Relaxed structures from a DFT study of B on As's site in Al4Sb3As (P-43m)

They can include metastable forms and reference structures, such as a clean host or a free molecule. Learned potentials proposed many of the starting structures, and made any amorphous part.

A periodic cell (Al24As5BSb18, charge -2), relaxed in r2SCAN+rVV10:
48
Lattice="-6.0351 -6.0351 6.0351 -6.0351 6.0351 6.0351 -6.0351 0 -12.0703" pbc="T T T"
Sb -8.99 -0.056 -9.109
Al -10.594 -1.451 -7.505
Al -7.515 1.482 -7.512
Sb -9.114 3.07 -6.095
Sb -9.116 -3.068 -5.992
As -6.047 0.009 -6.05
Al -10.861 -4.803 -4.821
Al -7.503 -1.468 -4.618
Al -4.567 1.423 -4.573
Al -10.63 1.485 -4.594
Sb -12.034 -3.066 -3.085
Sb -12.132 3.073 -3.08
Sb -6.031 -3.011 -3.018
Sb -9.055 0.004 -3.027
Sb -2.95 0.052 -2.964
Al -10.648 -1.466 -1.478
Al -13.558 1.483 -1.491
Al -10.631 4.586 -1.49
Al -4.538 -1.45 -1.446
Al -7.47 1.439 -1.436
Sb -9.051 -3.013 -0.006
As -12.099 0.004 -0.029
As -6.005 0.004 0.018
Sb -9.051 3.032 -0.003
Al -13.562 -1.453 1.436
Al -10.632 1.439 1.427
Al -7.452 -1.468 1.468
Al -4.544 1.482 1.481
Al -7.468 4.587 1.479
Sb -12.07 -3.012 3.008
Sb -9.046 0.005 3.014
Sb -15.151 0.051 2.95
Sb -6.067 -3.066 3.075
Sb -5.972 3.073 3.068
Al -10.595 -1.468 4.607
Al -13.534 1.424 4.562
Al -7.471 1.485 4.585
Al -7.24 -4.802 4.813
B -6.034 -6.025 6.031
Sb -8.985 -3.069 5.984
As -12.055 0.01 6.037
As -6.034 -0.001 6.031
Sb -8.989 3.069 6.084
Al -7.246 4.821 7.242
Al -7.506 -1.452 7.497
Al -10.586 1.481 7.502
Sb -9.112 -0.056 9.099
Al -10.856 -1.214 10.853

A periodic cell (Al24As5BSb18), relaxed in r2SCAN+rVV10:
48
Lattice="-6.0351 -6.0351 6.0351 -6.0351 6.0351 6.0351 -6.0351 0 -12.0703" pbc="T T T"
Sb -8.984 -0.059 -9.107
Al -10.589 -1.438 -7.5
Al -7.495 1.478 -7.509
Sb -9.123 3.036 -6.108
Sb -9.11 -3.077 -5.991
As -6.043 0.007 -6.039
Al -10.874 -4.771 -4.84
Al -7.5 -1.452 -4.61
Al -4.561 1.436 -4.567
Al -10.636 1.464 -4.6
Sb -12.036 -3.073 -3.091
Sb -12.13 3.044 -3.078
Sb -9.052 0.003 -3.02
Sb -6.045 3.015 -3.031
Sb -2.943 0.049 -2.948
Al -10.649 -1.449 -1.477
Al -13.567 1.479 -1.486
Al -10.643 4.617 -1.49
Al -4.538 -1.434 -1.428
Al -7.464 1.441 -1.429
Al -16.878 -1.196 -1.223
Sb -9.054 -3.016 -0.005
As -12.101 0.002 -0.037
As -6.003 -0.003 0.026
Sb -9.053 3.028 -0.003
Al -1.22 -1.197 1.217
Al -13.562 -1.432 1.419
Al -10.639 1.44 1.422
Al -7.453 -1.453 1.469
Al -4.54 1.474 1.474
Al -7.455 4.618 1.482
Sb -15.16 0.048 2.935
Sb -9.049 0.004 3.011
Sb -12.057 3.014 3.025
Sb -6.063 -3.075 3.075
Sb -5.972 3.042 3.066
Al -10.602 -1.45 4.6
Al -13.545 1.437 4.557
Al -7.463 1.463 4.594
Al -7.222 -4.768 4.83
Sb -8.99 -3.083 5.982
As -12.06 0.006 6.027
As -6.032 -0.019 6.029
B -6.037 6.023 6.03
Sb -8.976 3.038 6.097
Al -7.51 -1.435 7.487
Al -10.607 1.474 7.494
Sb -9.115 -0.061 9.093

A periodic cell (Al24As5BSb18, atomic moments summing to 1 μB), relaxed in r2SCAN+rVV10 with forces of up to 0.18 eV/Å left:
48
Lattice="-6.0351 -6.0351 6.0351 -6.0351 6.0351 6.0351 -6.0351 0 -12.0703" pbc="T T T"
Al -7.251 -1.178 -10.834
Sb -9.006 -0.055 -9.089
Al -7.505 1.473 -7.489
Sb -9.123 3.058 -6.097
Sb -9.086 -3.077 -6.017
As -6.054 0.007 -6.032
Al -10.861 -4.805 -4.824
Al -7.504 -1.457 -4.598
Al -4.581 1.435 -4.572
Al -10.631 1.475 -4.594
Sb -12.042 -3.093 -3.089
Sb -12.11 3.075 -3.074
Sb -6.02 -3.01 -3.011
Sb -9.056 0.011 -3.021
Sb -2.964 0.043 -2.968
Al -10.633 -1.471 -1.484
Al -13.532 1.46 -1.5
Al -10.641 4.622 -1.475
Al -4.56 -1.428 -1.423
Al -7.471 1.445 -1.435
Sb -9.057 -3.035 -0.008
As -12.074 0 -0.044
As -6.031 -0.002 0.032
Sb -9.05 3.041 -0.004
Al -13.54 -1.438 1.41
Al -10.632 1.446 1.425
Al -7.478 -1.468 1.473
Al -4.573 1.463 1.48
Al -7.447 4.618 1.468
Sb -15.131 0.046 2.944
Sb -12.081 -3.011 3.006
Sb -9.051 0.013 3.017
Sb -6.06 -3.084 3.065
Sb -5.985 3.06 3.065
Al -10.598 -1.461 4.596
Al -4.597 -1.452 4.582
Al -13.521 1.433 4.566
Al -7.474 1.478 4.594
Al -7.248 -4.801 4.813
Sb -9.008 -3.092 5.995
As -12.04 0.012 6.027
As -6.04 -0.002 6.038
Sb -8.978 3.077 6.086
Al -7.495 -1.46 7.486
Al -10.586 1.477 7.491
Sb -9.093 -0.051 9.078
Al -10.834 -1.195 10.825
B -12.062 -0.007 12.051

A periodic cell (Al24As5BSb18, charge +2), relaxed in r2SCAN+rVV10:
48
Lattice="-6.0351 -6.0351 6.0351 -6.0351 6.0351 6.0351 -6.0351 0 -12.0703" pbc="T T T"
Al -7.268 -1.117 -10.809
Al -7.505 1.47 -7.47
Sb -9.144 3.066 -6.121
Sb -9.071 -3.111 -6.012
As -6.079 -0.006 -6.028
Al -10.856 -4.805 -4.824
Al -7.516 -1.458 -4.592
Al -4.612 1.412 -4.574
Al -10.641 1.472 -4.613
Sb -12.044 -3.124 -3.086
Sb -12.121 3.08 -3.1
Sb -6.014 -3.008 -3.004
Sb -9.063 0.018 -3.024
Sb -6.056 3.019 -3.034
Sb -2.964 0.043 -2.943
Al -10.622 -1.472 -1.476
Al -13.5 1.456 -1.493
Al -10.665 4.654 -1.473
Al -4.589 -1.417 -1.382
Al -7.486 1.46 -1.43
Sb -9.062 -3.088 -0.008
As -12.051 0.003 -0.05
As -6.055 0.007 0.039
Sb -9.052 3.071 0
Al -13.513 -1.418 1.38
Al -10.625 1.461 1.424
Al -7.488 -1.468 1.464
Al -4.604 1.459 1.485
Al -7.419 4.654 1.469
Sb -15.133 0.048 2.925
Sb -3.003 -0.058 3.004
Sb -9.046 0.021 3.016
Sb -6.067 -3.119 3.051
Sb -5.97 3.074 3.091
Al -10.587 -1.462 4.582
Al -4.617 -1.48 4.595
Al -13.496 1.417 4.568
Al -7.463 1.475 4.61
Al -7.248 -4.803 4.817
Sb -9.027 -3.126 5.993
As -12.016 -0.001 6.011
As -6.035 -0.018 6.029
Sb -8.943 3.088 6.115
Al -7.467 -1.474 7.461
Al -10.592 1.467 7.466
Sb -9.059 -0.056 9.051
Al -10.813 -1.138 10.813
B -12.059 0.004 12.049

A periodic cell (Al24As5BSb18, charge -1, atomic moments summing to 0.5 μB), relaxed in r2SCAN+rVV10 with forces of up to 0.12 eV/Å left:
48
Lattice="-6.0351 -6.0351 6.0351 -6.0351 6.0351 6.0351 -6.0351 0 -12.0703" pbc="T T T"
Sb -8.988 -0.059 -9.108
Al -10.592 -1.446 -7.502
Al -7.504 1.479 -7.511
Sb -9.118 3.053 -6.102
Sb -9.113 -3.073 -5.99
As -6.043 0.009 -6.044
Al -10.866 -4.786 -4.828
Al -7.5 -1.46 -4.614
Al -4.564 1.43 -4.57
Al -10.634 1.474 -4.599
Sb -12.035 -3.069 -3.088
Sb -12.13 3.058 -3.08
Sb -9.054 0.002 -3.025
Sb -2.946 0.049 -2.957
Sb -6.041 3.018 -3.029
Al -10.648 -1.459 -1.477
Al -13.562 1.481 -1.488
Al -10.636 4.601 -1.488
Al -4.538 -1.441 -1.437
Al -7.468 1.438 -1.433
Sb -9.053 -3.016 -0.005
As -12.1 0.002 -0.034
As -6.004 0.002 0.022
Sb -9.052 3.028 -0.003
Al -1.213 -1.204 1.212
Al -13.561 -1.444 1.427
Al -10.636 1.438 1.424
Al -7.452 -1.461 1.467
Al -4.54 1.479 1.478
Al -7.462 4.603 1.478
Sb -15.154 0.048 2.943
Sb -9.047 0.003 3.012
Sb -12.062 3.019 3.021
Sb -6.066 -3.071 3.076
Sb -5.973 3.058 3.068
Al -10.6 -1.458 4.603
Al -13.538 1.43 4.56
Al -7.469 1.474 4.59
Al -7.234 -4.786 4.819
B -6.033 -6.027 6.031
Sb -8.989 -3.074 5.982
As -12.057 0.01 6.032
As -6.033 -0.01 6.03
Sb -8.983 3.056 6.092
Al -7.508 -1.443 7.492
Al -10.595 1.479 7.5
Sb -9.114 -0.06 9.097
Al -10.853 -1.204 10.85

A periodic cell (Al24As5BSb18, charge +1, atomic moments summing to 1.4 μB), relaxed in r2SCAN+rVV10 with forces of up to 0.15 eV/Å left:
48
Lattice="-6.0351 -6.0351 6.0351 -6.0351 6.0351 6.0351 -6.0351 0 -12.0703" pbc="T T T"
Al -7.253 -1.153 -10.841
Sb -9.011 -0.058 -9.09
Al -7.482 1.462 -7.485
Sb -9.101 3.072 -6.105
Sb -9.096 -3.098 -6.006
As -6.047 -0.001 -6.038
Al -10.85 -4.827 -4.797
Al -7.498 -1.453 -4.606
Al -4.59 1.426 -4.573
Al -10.648 1.49 -4.613
Sb -12.03 -3.099 -3.096
Sb -12.122 3.089 -3.089
Sb -9.071 0.018 -3.04
Sb -2.971 0.039 -2.955
Sb -6.041 3.02 -3.024
Al -10.642 -1.468 -1.482
Al -13.514 1.46 -1.471
Al -10.636 4.616 -1.472
Al -4.594 -1.421 -1.422
Al -7.481 1.443 -1.436
Sb -9.058 -3.037 -0.004
As -12.064 0.002 -0.036
As -6.046 0.002 0.03
Sb -9.05 3.042 -0.001
Al -13.516 -1.429 1.417
Al -10.625 1.445 1.428
Al -7.477 -1.463 1.473
Al -4.592 1.461 1.465
Al -7.457 4.619 1.467
Sb -15.128 0.038 2.948
Sb -9.041 0.022 3.032
Sb -12.064 3.018 3.02
Sb -6.071 -3.087 3.074
Sb -5.974 3.08 3.067
Al -10.601 -1.457 4.606
Al -4.6 -1.458 4.597
Al -13.519 1.43 4.57
Al -7.457 1.491 4.605
Al -7.263 -4.824 4.809
Sb -9.002 -3.107 5.985
As -12.053 0.006 6.024
As -6.034 0.006 6.028
Sb -8.987 3.087 6.092
Al -7.466 -1.47 7.46
Al -10.627 1.466 7.483
Sb -9.071 -0.053 9.055
Al -10.833 -1.188 10.83
B -12.046 0.005 12.044

A periodic cell (Al24As5BSb18, charge +3, atomic moments summing to 0.5 μB), relaxed in r2SCAN+rVV10:
48
Lattice="-6.0351 -6.0351 6.0351 -6.0351 6.0351 6.0351 -6.0351 0 -12.0703" pbc="T T T"
Al -7.264 -1.107 -10.813
Al -7.485 1.458 -7.465
Sb -9.13 3.072 -6.11
Sb -9.072 -3.122 -6.016
As -6.072 -0.01 -6.026
Al -10.853 -4.822 -4.814
Al -7.51 -1.45 -4.592
Al -4.619 1.415 -4.581
Al -10.658 1.476 -4.618
Sb -12.035 -3.132 -3.089
Sb -12.114 3.094 -3.091
Sb -9.071 0.024 -3.034
Sb -6.05 3.019 -3.032
Sb -2.98 0.04 -2.947
Al -10.629 -1.466 -1.48
Al -13.489 1.446 -1.479
Al -10.655 4.661 -1.463
Al -4.617 -1.399 -1.389
Al -7.488 1.46 -1.431
Sb -9.063 -3.08 -0.009
As -12.037 0.006 -0.046
As -6.072 0.007 0.036
Sb -9.05 3.07 0
Al -13.488 -1.41 1.383
Al -10.619 1.461 1.422
Al -7.488 -1.462 1.465
Al -4.619 1.447 1.469
Al -7.425 4.66 1.462
Sb -15.117 0.043 2.932
Sb -3.009 -0.065 3.009
Sb -9.04 0.028 3.025
Sb -12.051 3.022 3.028
Sb -6.072 -3.12 3.053
Sb -5.976 3.08 3.081
Al -10.589 -1.456 4.59
Al -4.632 -1.48 4.612
Al -13.489 1.42 4.577
Al -7.449 1.477 4.618
Al -7.255 -4.816 4.816
Sb -9.027 -3.139 5.991
As -12.023 -0.004 6.011
As -6.037 -0.013 6.033
Sb -8.962 3.095 6.103
Al -7.453 -1.486 7.449
Al -10.615 1.459 7.465
Sb -9.049 -0.058 9.038
Al -10.814 -1.141 10.812
B -12.051 0.003 12.043

A periodic cell (Al48As11BSb36, atomic moments summing to 1 μB), relaxed in r2SCAN+rVV10 with forces of up to 0.11 eV/Å left:
96
Lattice="6.0351 12.0703 6.0351 6.0351 6.0351 -12.0703 -6.0351 12.0703 -6.0351" pbc="T T T"
Al 1.457 16.637 -13.553
Sb 3.02 15.076 -12.081
As 0.013 18.093 -12.091
Sb 3.023 21.107 -12.08
Al 4.594 10.575 -10.628
Al 1.449 13.505 -10.624
Al 4.593 16.646 -10.627
Al -1.439 16.653 -10.634
Al 1.446 19.538 -10.629
Al 4.599 22.685 -10.632
Sb 6.081 8.984 -9.12
Sb 3.025 12.052 -9.06
Sb 6.052 15.087 -9.054
Sb 3.019 18.095 -9.052
Sb 0.004 21.116 -9.056
Sb 6.04 21.112 -9.055
Sb 3.025 24.132 -9.063
Sb 5.992 27.204 -9.118
Sb -0.007 15.08 -9.048
Al 4.595 7.466 -7.518
Al 1.445 10.614 -7.482
Al 7.482 10.582 -7.515
Al -1.476 13.5 -7.486
Al 4.598 13.507 -7.494
Al 1.441 16.651 -7.478
Al 7.527 16.65 -7.478
Al 4.594 19.539 -7.476
Al 1.448 22.689 -7.479
Al 7.508 22.661 -7.47
Al 4.606 25.595 -7.506
As 6.059 12.063 -6.055
Sb 9.104 21.063 -6.084
Sb 3.033 9.042 -6.049
As -0.012 12.058 -6.035
Sb -3.077 15.015 -5.996
Sb 3.023 15.081 -6.038
Sb 9.121 15.14 -5.995
As -0.011 18.096 -6.02
As 6.053 18.097 -6.035
Sb 3.017 21.116 -6.032
As 6.035 24.129 -6.038
Sb 3.023 27.149 -6.038
Al -4.805 13.261 -4.809
Al 10.865 16.871 -4.804
Al 1.453 7.468 -4.596
Al -1.478 10.603 -4.593
Al 4.601 10.618 -4.602
Al 1.446 13.503 -4.599
Al 7.518 13.53 -4.61
Al -1.473 16.618 -4.598
Al 4.598 16.652 -4.595
Al 7.52 19.54 -4.586
Al 1.434 19.564 -4.562
Al 4.569 22.693 -4.568
Sb -3.072 12.099 -3.083
Sb 9.118 18.055 -3.082
Sb 3.018 6.017 -3.018
Sb -0.005 9.039 -3.03
Sb 3.024 12.06 -3.026
Sb -0.006 15.07 -3.022
Sb 6.045 15.078 -3.027
Sb -3.009 18.1 -3.016
Sb 3.017 18.098 -3.019
Sb 6.042 21.115 -3.023
Sb 0.048 21.175 -2.963
Sb 2.963 24.091 -2.968
Al 1.451 10.607 -1.454
Al -1.467 13.482 -1.472
Al 7.513 16.654 -1.477
Al 1.452 4.539 -1.446
Al -1.44 7.46 -1.448
Al 4.584 7.473 -1.444
Al 4.597 13.504 -1.448
Al 1.447 16.645 -1.447
Al -1.435 19.577 -1.446
Al 4.574 19.558 -1.439
Al 1.241 22.902 -1.219
Sb 2.964 21.166 -0.057
As 0.005 6.01 -0.003
Sb 3.023 9.051 0.009
As 0.004 12.058 -0.008
As 6.04 12.061 0.009
Sb 3.023 15.078 -0.002
As 0.007 18.106 -0.006
As 6.044 18.09 -0.012
B -0.001 24.126 -0.018
Al 1.451 7.467 1.444
Al 1.457 19.575 1.448
Al 4.596 10.616 1.483
Al 1.468 13.495 1.461
Al 7.488 13.505 1.475
Al 4.609 16.627 1.466
Sb 3.015 18.096 3.006
Sb 3.067 12.111 3.06
Sb 5.996 15.027 3.061
Al 4.811 13.282 4.807

A periodic cell (Al48As11BSb36, charge -1, atomic moments summing to 0.5 μB), relaxed in r2SCAN+rVV10 with forces of up to 0.11 eV/Å left:
96
Lattice="6.0351 12.0703 6.0351 6.0351 6.0351 -12.0703 -6.0351 12.0703 -6.0351" pbc="T T T"
Al 1.22 19.32 -16.884
Al 1.453 16.643 -13.564
Sb 3.013 15.083 -12.08
As 0.007 18.097 -12.093
Sb 3.021 21.114 -12.076
Al 4.588 10.587 -10.621
Al 1.443 13.511 -10.623
Al 4.589 16.646 -10.626
Al -1.444 16.656 -10.635
Al 1.444 19.543 -10.632
Al 4.596 22.684 -10.629
Sb 6.079 8.998 -9.11
Sb 3.016 12.057 -9.053
Sb 0.002 21.118 -9.051
Sb 3.023 24.134 -9.056
Sb 5.989 27.205 -9.112
Sb -0.013 15.081 -9.043
Sb 6.048 15.089 -9.047
Sb 3.016 18.097 -9.049
Sb 6.041 21.114 -9.048
Al 4.587 7.474 -7.526
Al 1.434 10.621 -7.479
Al 7.474 10.587 -7.518
Al -1.492 13.507 -7.483
Al 4.592 13.511 -7.493
Al 7.532 16.646 -7.487
Al 1.437 16.656 -7.475
Al 4.595 19.541 -7.473
Al 1.446 22.693 -7.474
Al 7.507 22.662 -7.465
Al 4.604 25.599 -7.505
As 6.055 12.065 -6.051
Sb 9.109 21.072 -6.075
Sb 3.026 9.047 -6.047
B -6.033 12.068 -6.035
As -0.023 12.062 -6.029
Sb -3.074 15.032 -5.992
Sb 3.019 15.083 -6.034
Sb 9.119 15.137 -5.989
As -0.015 18.099 -6.016
As 6.058 18.095 -6.035
Sb 3.011 21.112 -6.025
As 6.028 24.128 -6.031
Sb 3.016 27.148 -6.035
Al 10.862 16.86 -4.825
Al 1.447 7.477 -4.593
Al -1.494 10.608 -4.584
Al 4.597 10.622 -4.599
Al 1.439 13.508 -4.593
Al 7.518 13.531 -4.612
Al -1.482 16.622 -4.596
Al 4.598 16.657 -4.591
Al 7.524 19.545 -4.586
Al 1.424 19.566 -4.553
Al 4.556 22.697 -4.557
Sb -3.074 12.113 -3.075
Sb 9.121 18.054 -3.083
Sb 3.015 6.023 -3.018
Sb -0.01 9.048 -3.023
Sb 3.021 12.062 -3.02
Sb -0.007 15.078 -3.014
Sb 6.044 15.077 -3.024
Sb -3.011 18.102 -3.011
Sb 3.016 18.098 -3.013
Sb 6.036 21.112 -3.021
Sb 0.047 21.173 -2.953
Sb 2.951 24.088 -2.951
Al -1.474 13.488 -1.474
Al 7.514 16.662 -1.479
Al -1.451 19.575 -1.452
Al 1.448 4.552 -1.446
Al -1.446 7.466 -1.446
Al 4.579 7.475 -1.444
Al 1.444 10.611 -1.448
Al 4.598 13.506 -1.442
Al 1.443 16.649 -1.442
Al 4.566 19.564 -1.432
Al 1.209 22.894 -1.21
As 0.004 6.02 0.006
Sb 3.023 9.055 0.011
As 0.001 12.067 0.002
As 6.035 12.059 0.022
Sb 3.023 15.08 0.004
As 0.002 18.112 0
As 6.039 18.092 -0.007
Sb 2.958 21.168 -0.047
Al 1.449 7.473 1.448
Al 4.583 10.611 1.496
Al 1.475 13.494 1.472
Al 7.484 13.51 1.487
Al 4.606 16.628 1.472
Al 1.452 19.574 1.452
Sb 3.014 18.099 3.014
Sb 3.076 12.117 3.076
Sb 5.997 15.038 3.074
Al 4.815 13.284 4.815

A periodic cell (Al48As11BSb36, charge -2), relaxed in r2SCAN+rVV10:
96
Lattice="6.0351 12.0703 6.0351 6.0351 6.0351 -12.0703 -6.0351 12.0703 -6.0351" pbc="T T T"
Al 1.453 16.654 -13.563
Sb 3.014 15.09 -12.081
As 0.001 18.107 -12.093
Sb 3.022 21.125 -12.076
Al 4.581 10.582 -10.619
Al 1.445 13.518 -10.625
Al -1.443 16.663 -10.638
Al 4.589 16.654 -10.626
Al 1.445 19.55 -10.636
Al 4.594 22.7 -10.626
Sb 6.081 8.996 -9.114
Sb 3.016 12.063 -9.056
Sb -0.01 15.086 -9.051
Sb 6.047 15.092 -9.051
Sb 3.017 18.108 -9.051
Sb 6.043 21.125 -9.054
Sb 3.017 24.144 -9.051
Sb 5.991 27.212 -9.11
Al 4.582 7.49 -7.529
Al 1.433 10.628 -7.478
Al 7.47 10.592 -7.521
Al -1.494 13.524 -7.488
Al 4.589 13.516 -7.49
Al 1.437 16.662 -7.479
Al 7.527 16.655 -7.487
Al 4.6 19.551 -7.476
Al 1.448 22.697 -7.472
Al 7.513 22.668 -7.462
Al 4.609 25.615 -7.509
Sb 9.109 21.066 -6.083
Sb 3.02 9.051 -6.045
As -0.022 12.072 -6.034
As 6.053 12.07 -6.048
Sb -3.079 15.032 -5.99
Sb 3.018 15.09 -6.034
Sb 9.113 15.145 -5.994
As -0.011 18.105 -6.018
As 6.058 18.105 -6.032
Sb 3.019 21.118 -6.027
As 6.031 24.134 -6.039
Al -4.821 13.289 -4.821
Al 10.853 16.886 -4.816
Al 1.445 7.482 -4.59
Al -1.494 10.619 -4.583
Al 4.592 10.627 -4.599
Al 1.435 13.515 -4.591
Al 7.518 13.544 -4.612
Al -1.485 16.627 -4.602
Al 4.6 16.663 -4.589
Al 1.425 19.579 -4.554
Al 7.527 19.561 -4.577
Al 4.563 22.711 -4.558
Sb -3.077 12.119 -3.076
Sb 9.111 18.056 -3.075
Sb 3.015 6.027 -3.019
Sb -0.01 9.055 -3.022
Sb 6.037 9.054 -3.018
Sb 3.021 12.073 -3.019
Sb -0.004 15.091 -3.014
Sb 6.045 15.083 -3.018
Sb -3.012 18.107 -3.014
Sb 3.021 18.109 -3.02
Sb 6.034 21.117 -3.022
Sb 0.043 21.179 -2.959
Sb 2.961 24.092 -2.962
Al 1.451 4.547 -1.455
Al -1.476 13.497 -1.477
Al 7.513 16.677 -1.473
Al -1.452 19.589 -1.453
Al -1.445 7.469 -1.446
Al 4.581 7.481 -1.446
Al 1.445 10.618 -1.447
Al 4.596 13.517 -1.437
Al 1.447 16.664 -1.442
Al 4.562 19.581 -1.428
Al 1.22 22.921 -1.219
As -0.001 6.014 0
Sb 3.02 9.057 0.011
As 0.001 12.077 0
As 6.04 12.071 0.02
Sb 3.018 15.089 0.008
Sb 9.05 15.082 -0.003
As 0.003 18.122 0.001
As 6.032 18.099 -0.005
Sb 2.961 21.177 -0.046
B 0 24.135 -0.001
Al 1.444 7.469 1.443
Al 4.586 10.619 1.49
Al 1.477 13.498 1.477
Al 7.493 13.527 1.49
Al 4.609 16.633 1.477
Al 1.456 19.591 1.455
Sb 3.013 18.102 3.012
Sb 3.077 12.115 3.075
Sb 5.988 15.031 3.073
Al 4.819 13.289 4.819

A periodic cell (Al24As5BSb18, charge +1, net moment 3 μB), relaxed in HSE06 with forces of up to 0.14 eV/Å left:
48
Lattice="-6.0351 -6.0351 6.0351 -6.0351 6.0351 6.0351 -6.0351 0 -12.0703" pbc="T T T"
Al -7.261 -1.146 -10.832
Sb -9.012 -0.042 -9.084
Al -7.476 1.464 -7.482
Sb -9.093 3.07 -6.096
Sb -9.09 -3.09 -6.018
As -6.043 -0.005 -6.031
Al -10.843 -4.825 -4.785
Al -7.5 -1.457 -4.594
Al -4.583 1.432 -4.568
Al -10.636 1.482 -4.609
Sb -12.036 -3.093 -3.091
Sb -12.103 3.088 -3.091
Sb -9.063 0.017 -3.037
Sb -2.975 0.028 -2.962
Sb -6.043 3.017 -3.027
Al -10.628 -1.47 -1.488
Al -13.51 1.462 -1.475
Al -10.626 4.615 -1.473
Al -4.596 -1.419 -1.426
Al -7.485 1.447 -1.442
Sb -9.059 -3.035 -0.003
As -12.055 0.002 -0.038
As -6.053 -0.001 0.033
Sb -9.051 3.036 -0.003
Al -13.514 -1.422 1.424
Al -10.618 1.449 1.435
Al -7.487 -1.471 1.481
Al -4.599 1.463 1.47
Al -7.467 4.615 1.465
Sb -15.12 0.034 2.955
Sb -9.045 0.017 3.032
Sb -12.061 3.014 3.023
Sb -6.067 -3.091 3.075
Sb -5.991 3.077 3.063
Al -10.601 -1.46 4.596
Al -4.604 -1.461 4.586
Al -13.528 1.438 4.566
Al -7.461 1.479 4.595
Al -7.282 -4.823 4.805
Sb -9.012 -3.103 6
As -12.06 0.002 6.017
As -6.031 0.004 6.028
Sb -8.983 3.081 6.083
Al -7.466 -1.468 7.466
Al -10.636 1.468 7.477
Sb -9.07 -0.036 9.047
Al -10.831 -1.188 10.821
B -12.043 0.011 12.042

A periodic cell (Al24As5BSb18, net moment 2 μB), relaxed in HSE06 with forces of up to 0.14 eV/Å left:
48
Lattice="-6.0351 -6.0351 6.0351 -6.0351 6.0351 6.0351 -6.0351 0 -12.0703" pbc="T T T"
Al -7.264 -1.147 -10.811
Sb -9.012 -0.049 -9.089
Al -7.504 1.467 -7.482
Sb -9.114 3.053 -6.091
Sb -9.099 -3.075 -6.021
As -6.047 0.002 -6.029
Al -10.851 -4.836 -4.774
Al -7.508 -1.472 -4.592
Al -10.634 1.477 -4.595
Al -4.575 1.452 -4.569
Sb -12.05 -3.102 -3.091
Sb -12.095 3.096 -3.074
Sb -9.068 -0.002 -3.032
Sb -2.976 0.036 -2.998
Sb -6.048 3.023 -3.028
Al -10.641 -1.479 -1.485
Al -4.554 -1.425 -1.451
Al -13.544 1.477 -1.492
Al -10.616 4.621 -1.464
Al -7.477 1.434 -1.447
Al -16.835 -1.201 -1.266
Sb -9.057 -3.019 -0.009
As -12.085 0 -0.04
As -6.025 -0.009 0.023
Sb -9.041 3.021 -0.001
Al -13.55 -1.44 1.426
Al -10.625 1.437 1.432
Al -7.484 -1.471 1.473
Al -4.566 1.468 1.467
Al -7.457 4.621 1.466
Sb -15.113 0.04 2.969
Sb -9.042 0.01 3.029
Sb -12.053 3.019 3.019
Sb -6.06 -3.078 3.073
Sb -5.986 3.058 3.053
Al -10.598 -1.47 4.596
Al -4.605 -1.462 4.596
Al -13.522 1.452 4.568
Al -7.471 1.486 4.598
Al -7.312 -4.817 4.795
Sb -9.005 -3.089 5.991
As -12.035 0.021 6.032
As -6.05 -0.004 6.046
Sb -8.973 3.104 6.07
Al -7.511 -1.486 7.484
Al -10.578 1.497 7.505
Sb -9.071 -0.035 9.065
B -12.047 0.003 12.015

A periodic cell (Al24As5BSb18, charge -1, net moment 1 μB), relaxed in HSE06 with forces of up to 0.12 eV/Å left:
48
Lattice="-6.0351 -6.0351 6.0351 -6.0351 6.0351 6.0351 -6.0351 0 -12.0703" pbc="T T T"
Sb -8.991 -0.046 -9.102
Al -10.589 -1.448 -7.509
Al -7.508 1.48 -7.509
Sb -9.117 3.049 -6.091
Sb -9.107 -3.069 -6.006
As -6.044 0.008 -6.036
Al -10.861 -4.779 -4.828
Al -7.507 -1.464 -4.606
Al -4.56 1.437 -4.564
Al -10.628 1.47 -4.593
Sb -12.044 -3.068 -3.082
Sb -12.114 3.056 -3.072
Sb -9.051 0.005 -3.019
Sb -2.953 0.038 -2.959
Al -10.641 -1.466 -1.484
Al -13.562 1.481 -1.495
Al -10.632 4.601 -1.486
Al -4.541 -1.444 -1.438
Al -7.468 1.442 -1.438
Sb -9.052 -3.015 -0.006
As -12.092 0.002 -0.038
As -6.01 0.001 0.027
Sb -9.051 3.026 -0.005
Al -1.22 -1.207 1.22
Al -13.56 -1.443 1.428
Al -10.634 1.441 1.429
Al -7.461 -1.468 1.474
Al -4.54 1.48 1.484
Al -7.467 4.603 1.476
Sb -15.149 0.039 2.948
Sb -12.077 -3.015 3.006
Sb -9.05 0.005 3.009
Sb -12.06 3.021 3.02
Sb -6.058 -3.067 3.07
Sb -5.988 3.054 3.062
Al -10.595 -1.464 4.595
Al -13.542 1.437 4.554
Al -7.475 1.47 4.586
Al -7.238 -4.778 4.818
Sb -8.993 -3.07 5.995
As -12.056 0.008 6.025
As -6.033 -0.011 6.029
Sb -8.984 3.053 6.082
Al -7.511 -1.446 7.498
Al -10.593 1.482 7.498
Sb -9.111 -0.045 9.09
Al -10.845 -1.206 10.841
B -12.068 0.001 12.065
